{"compound": "the reaction SiH2I2* → SiH2I* + I* on Si-terminated ZrSi2(021) (axes c < a < b)", "method": "rev-vdW-DF2", "I-Si bond length in the transition state (breaking bond) [Å]": 2.57, "magnitude of the TS imaginary frequency with the slab atoms held fixed [1/cm]": 1, "net atomic Bader charges summed over the adsorbate in the transition state [e]": -0.26, "ZPE difference between transition state and initial state [eV]": -0.03}